According to RPBE//r²SCAN+rVV10, the ligand transfer F* + SiCl2(CH3)2 → Cl* + SiFCl(CH3)2, which hands Cl to the added Zn atom (originally bonded to 5 F) on ZnF2(110) with one added ZnF2 unit (1.65 nm² cell) (remark: not checked against measurements) has a ΔE_ads before reaction (negative if bound) of -0.42 eV, an energy change from the separated reactants to the products as adsorbed, desorption not included of -0.89 eV and an energy of the separated products relative to the separated reactants, in the most stable surface configuration found of -0.74 eV.

According to r²SCAN with half a core hole, an O atom (neighbours Ga at 1.82 Å (which has 4 O), Ga at 1.85 Å (4 O)) in amorphous In-Ga-Zn oxide (In:Ga:Zn = 1:4:1) (defect-free, quenched sample 6, 1 eV broadening, energy scale calibrated to ZnO's measured peak) (remark: not checked against measurements; a learned potential made the glass) has a X-ray absorption cross-section σ at O K-edge peak 1 of 2 of 1.24 Mb and an O K-edge absorption cross section at the 2nd of 2 peaks of 0.60 Mb.

At the transition-state theory on r²SCAN+rVV10 level, the reaction Fe(CO)5 → Fe(CO)4* + CO (neutral ligand's displacement) on β-Si₃N₄(0001), surface coverage 6.0 NH₂ nm⁻² and 6.0 NH nm⁻² (surface cell area 1.50 nm²) (remark: not checked against measurements) shows a log10 of the rate constant in s⁻¹ from the adsorbed state at 300 °C of -0.4 and a log10 of the rate constant in s⁻¹ from the adsorbed state at 400 °C of 1.6.

According to BEEF-vdW on rev-vdW-DF2 geometries, an ordered monolayer of the phosphonic acid C8H19O3P (R-PO(OH)2 → RPO3H* + ½ H2, R = octyl) on adsorbate-free Pt(111) surface (surface density 4.28 molecules per nm², 2 in each cell) (remark: this kind of calculation missed its lab check; such changes were mostly too negative; includes a rearrangement of the surface) has a coating-induced work function change of -2.04 eV.

At the r2SCAN level, an O atom (bonded to 4 In; to 3 In without the defect; 3.10 Å from the defect) at an O vacancy (charge 0; the missing O was bonded to 2 In and 1 Ga; nearest metals Ga at 1.6 Å, In at 2.0 Å, In at 2.3 Å, In at 3.6 Å and In at 3.7 Å) in amorphous In-Ga oxide (In:Ga = 1:1) (remark: such values missed their lab check; a learned potential made the glass) shows a C_Q(¹⁷O) of 3.56 MHz and an electric-field-gradient (EFG) asymmetry η of 0.43.

At the r²SCAN+rVV10//rev-vdW-DF2 level, the reaction 3/2 [Cu(Me-amd)]2(g) + 4 Al(CH3)3(g) → Cu3Al(s) + 3 Al(Me-amd)(CH3)2(g) + 6 CH3(g) (Me-amd: N,N'-dimethylacetamidinate) (remark: this method missed its lab check, putting depositions too far uphill) shows an E_elec(products) − E_elec(reactants) of 2.24 eV, a reaction free energy ΔG(T = 200 °C, p_i = 1 bar for each gas) of -0.59 eV, a reaction free energy ΔG(T = 300 °C, p_i = 1 bar for each gas) of -1.08 eV and a reaction free energy ΔG(T = 400 °C, p_i = 1 bar for each gas) of -1.57 eV.

At the r²SCAN+rVV10 with HSE06 band edges level, Ag on Mo's site in 3R-MoS2 in R3m (in the growth that favours it most, with chemical potentials relative to the elements of -0.12 eV for Ag and -2.82 eV for Mo) (remark: a lower state may be missing; not checked against measurements) shows a formation energy E_f of the defect with charge -2 for a Fermi level at the top of the valence band of 6.02 eV.

According to HSE06-D3(BJ)//r²SCAN+rVV10, a neutral Sn atom on C's site in clean diamond(001)-2×1 (1.01 nm² cell) (remark: r2SCAN+rVV10 missed its lab check; a structure isn't fully relaxed; includes a rearrangement of the surface; its electronic state is in doubt) has an E_seg, 9th → 1st (outermost) layer (negative if favorable) of -12.19 eV.

According to RPBE on rescaled r²SCAN geometries, a free-standing 0.81 nm diameter [110] nanowire of Mo3Al in Pm-3n (24 atoms per repeat, as Al6Mo18) (remark: functionals differ widely on its moments; its moments gain little, and may vanish with more k-points) has a maximum atomic magnetic moment of 0.00 μB.

At the HSE06 ΔSCF on r²SCAN geometries level, a metal with a share of the trapped electrons at an O vacancy (charge 0) in indium zinc oxide (amorphous, 2 In per 1 Zn) (remark: not checked against measurements; a learned potential made the glass; some sites may ionize in a larger cell; some sites aren't minima in HSE06; some sites include a lasting rearrangement of the glass) shows an In 3d binding energy minus its mean value in the defect-free film (averaged over 34 In sites) of -0.35 eV, a lowest In 3d chemical shift from the mean indium binding energy in the defect-free film (34 sites where the atom is indium) of -1.11 eV, an In 3d core-level shift (CLS) from the mean In 3d BE of the defect-free film, maximum across the 34 sites that are In of 0.27 eV, a dispersion (1 s.d.) of indium 3d core-level shifts among the 34 such sites occupied by indium of 0.32 eV, a mean shift in In 3d core-electron binding energy (ΔCEBE) across the 9 sites whose first coordination shell is 3 O, measured from the In average in the defect-free film of -0.23 eV and a mean shift in In 3d core-electron binding energy (ΔCEBE) across the 22 sites whose first coordination shell is 4 O, measured from the In average in the defect-free film of -0.39 eV.

According to HSE06, near-interface N_O in an a-Al₂O₃/a-InGaZn₄O₇ stack (distance to interface 1 = 0.0 Å, in a-Al₂O₃, nearest neighbors 2 × Al, 2 × Zn) (remark: one site in one model; a metastable level; not converged with the cell's size; this method missed its lab check) has a (+1/0) charge transition level above the VBM of amorphous InGaZn₄O₇ of 1.82 eV, a CTL (+1/0) depth below the a-InGaZn₄O₇ CBM of 0.65 eV, a (+1/0) charge transition level above the VBM of amorphous Al₂O₃ of 1.68 eV and a CTL (+1/0) depth below the a-Al₂O₃ CBM of 3.76 eV.

At the harmonic transition-state theory on rev-vdW-DF2 level, the reaction CH4* → CH3* + H* on Al-terminated γ-TiAl(110) precovered with 10.2 CH3 per nm² (1.37 nm² surface supercell) (remark: this method missed its lab check on clean surfaces' barriers; the surface itself rearranges; the layer rearranges into a lower form than its reference; the layer has a lower arrangement that the search missed; counts from the reactant's rearranged layer; may include a further rebuilding of the surface) shows a log10(k_f/s⁻¹) at 200 °C of -13.2, a log10(k_f/s⁻¹) at 300 °C of -9.3 and a log10(k_f/s⁻¹) at 400 °C of -6.6.

At the r²SCAN+rVV10 level, the etch step (*NH)2(*O)SiF + HF(g) + NH3(g) → (*NH)(*O)SiF2···*NH2 + NH3(g) (HF adding across the Si-N back bond, with NH3 as the proton's relay; NH in place of two of the site's O neighbours) on OH-terminated α-cristobalite SiO₂(101) (4.9 single silanols/nm²) (surface unit cell of 1.63 nm²) (remark: the saddle covers only a later part of the step) shows a ΔZPE of activation from the adsorbed state of -0.03 eV and a zero-point vibrational energy correction to the TS energy, with separated reactants as the zero of energy of 0.17 eV.

According to optB86b-vdW on r²SCAN geometries, Ge diffusion by exchange with a vacancy in AuAl₂ (purple gold) in Fm3̄m, No. 225 (on the Al sublattice, in a pair with one Al vacancy) (remark: the same calculation in r2SCAN missed its lab check) has an activation energy for diffusion with a frozen-in vacancy concentration of 0.66 eV.

According to HISS, a regular Hf atom (as a self-trapping site) near the interface of amorphous HfO2 on amorphous In3GaZn2O8 (2.4 Å into the amorphous HfO2 from interface 1, at a site bonded to 6 O, Fermi level at the VBM of amorphous In3GaZn2O8) (remark: one site in one model; includes a wider rearrangement of the stack; not converged with the cell's size; not checked against measurements) has a formation energy from the neutral site as built, charge +2 of -1.83 eV.

At the r²SCAN ΔSCF on r²SCAN+rVV10 geometries level, a C atom (bonded to O and 2 C; one of 2 alike) of intact adsorbed acetylacetone (enol) on fluorinated monoclinic HfO₂(1̄11) with a surface F density of 18.3 × 10¹⁴ cm⁻² (adsorption density 0.76 nm⁻²) (remark: not checked against measurements; the surface is metastable, as it has a lower form; a bond of the surface opens) shows a C 1s CLS relative to the C bonded to O and 2 C in gas-phase acetylacetone (Hacac), with C–O bond 1.25 Å and C–C bonds 1.43 to 1.50 Å of 1.97 eV, an initial-state part of the C 1s shift (relative to C bonded to O and 2 C in gaseous Hacac, C-O 1.25 Å, C-C 1.43 to 1.50 Å) of 3.18 eV and a final-state (screening) part of the C 1s shift (relative to C bonded to O and 2 C in gaseous Hacac, C-O 1.25 Å, C-C 1.43 to 1.50 Å) of -1.21 eV.